Computed values

Si, nearest-neighbor C_Si–Au_Si pair, charge 0, spin 1/2, about Cs symmetry, nucleus: Si with 4 Si at 2.35 to 2.38 Å, 7.63 Å from the atom with the most spin, mean of 2 alike; r2SCAN on HSE06 geometries (remark: the isotropic part lacks core polarization); isotropic ²⁹Si hyperfine parameter A_iso: -13.7 MHz; ²⁹Si anisotropic hyperfine parameter b (with A∥ = a + 2b): -2.08 MHz